DFT results

DFT (PBEsol) predicts that Al₃GaIn₂N₆ (P31m) has a hole mass (harmonic mean over directions) of 0.484 m_e, a shear modulus (Hill average) of 86.93 GPa, a Young's modulus (Hill average) of 223.5 GPa, an elastic constant C11 of 295.5 GPa and an elastic constant C12 of 119.6 GPa.
r2SCAN meta-GGA gives Ca₂Se₃Sn (Immm) a mean electronic relative permittivity of 8.981 and a long-wavelength refractive index (mean over directions) of 2.997.
HSE06 hybrid DFT predicts that LiNa₅O₆ (R32) has a computed band gap of 3.66 eV.
optPBE-vdW predicts that Ru5Ge (P-3m1) (on the lattice of Fe5Ge) has a density of states within about 0.2 eV of the Fermi level of 0.955 states/eV per atom.
r2SCAN meta-GGA gives CoSiTa₄ (I422) (-0.8% axial strain in the [110] direction) a lattice constant a of 6.136 Å, a lattice constant c of 4.985 Å, a density of 14.35 g/cm³, a mean distance to the nearest neighbour of 2.577 Å, a shortest distance from Co to its first shell of neighbours of 2.493 Å and a longest distance from Co to its first shell of neighbours of 2.627 Å.
SevenNet-0 (machine-learned potential) predicts that PtV₅ (Cmmm) has an energy of formation of -0.27 eV/atom.
DFT (PBEsol) predicts that LuSe₄Ta (P2/c) (-2% axial strain in the [010] direction) has a lowest optical phonon at the zone centre (negative if imaginary) of 40.46 cm⁻¹.
r2SCAN meta-GGA predicts that CaCo₂SbSi (I4mm) has a volume of 17.0 Å³/atom.
PET-OMAD-S (machine-learned potential) predicts that GaLaSe₂ (P2₁) (under an applied pressure of 1 GPa) has a volume of 23.7 Å³/atom.
PET-OMAD-S (machine-learned potential) gives CdZn3Pb2O8 (R-3m) a bulk modulus of 136 GPa.
mTASK predicts that As₂Ga₅P₂Sb (Imm2) has a hole mass (harmonic mean over directions) of 0.250 m_e.
HSE06 hybrid DFT gives Al7P2As3Sb2 (R3m) (+3% biaxial strain in the (10-10) plane, other dimensions held) a computed band gap of 0.89 eV.